formula; symmetry; method; DOS within ~0.2 eV of E_F [states/eV per atom]
Ru2HfGe; Fm-3m, #225; vdW-DF-C09; 0.104